DFT results

| formula | symmetry | case | method | remark | result |
|---|---|---|---|---|---|
| Nb2WO8 | Cmmm | - | GGA-PBE | - | mean distance from Nb to its 6 nearest neighbours 2.040 Å |
| HfSe2 (hafnium(IV) selenide) | P21/c | (001) slab, 12.9 Å thick layer | r²SCAN | doubtful: it includes the strain energy of another functional's geometry | surface energy 0.7 J/m² |
| ZrTiSi2 | Pmn21 | - | PET-OMat-S (machine-learned potential) | - | shear modulus (Hill average) 87.88 GPa; Young's modulus (Hill average) 218.0 GPa |
| Mg3Cd4 | C2/m | - | r²SCAN | - | density of states within about 0.4 eV of the Fermi level 0.339 states/eV per atom |
| Cr2SeTe | P4mm | isolated sheet, thickness of 3 layers | GGA-PBE | doubtful | density of states within about 0.2 eV of the Fermi level 0.795 states/eV per atom; spin polarisation near the Fermi level 42.16 % |
| NaFeAs (sodium iron arsenide) | P4/nmm | (100) slab, 9.7 Å thick layer | WC | doubtful | density of states within about 0.2 eV of the Fermi level 1.003 states/eV per atom |
| monoclinic disilver carbonate | - | (001) slab, 4.9 Å thick layer | GGA-PBEsol | - | mean distance to the nearest neighbour 1.547 Å; distance between the film's outermost nuclei 3.524 Å; shortest distance between two atoms 1.270 Å |
| antifluorite dimagnesium germanide | Fm-3m | point defect Ag_Mg, 1 of 32 replaced | LDA | doubtful: it includes the strain energy of another functional's geometry | substitution energy 0.7 eV |
| LiInF4 | Pbcn | (010) surface, 11.7 Å film | GGA-PBEsol | - | calculated smallest direct gap 3.238 eV |
| HfSnS2Se2 | P2/m | isolated sheet, thickness of 2 layers | HSE | - | ionization potential 6.3 eV |
| InAl2P2As | Imm2 | (100) slab, 6.0 Å thick layer | GGA-PBEsol | - | ionization potential 5.4 eV |
| Si2GeO6 | C222 | - | GGA-PBEsol | doubtful: the cell and its end members may not have kept one structure | energy of mixing from SiO2 and GeO2 in the P6222 structure 3.257 meV/atom |
| In2GaAlO6 | R-3 | - | GGA-PBEsol | - | lattice constant a 5.258 Å; lattice constant c 13.20 Å; density 6.659 g/cm³; mean distance to the nearest neighbour 1.959 Å; shortest distance between two atoms 1.918 Å |
| Ga4C3 | R-3m | point defect V_C^{×} (4-fold site), supercell of 28 atoms | GGA-PBEsol | - | mean outward shift of the defect site's first shell of neighbours -0.077 Å; largest shift of a host atom 0.223 Å |
| Cs3TlPb4Br12 | Pm | - | PBE0@PBE | - | calculated band gap 4.4 eV |
| MnP-type cobalt monoarsenide | - | point defect V_As^{×}, 32-atom host supercell, As-rich regime | MACE-MPA-0 (machine-learned potential) | - | formation energy 2.2 eV |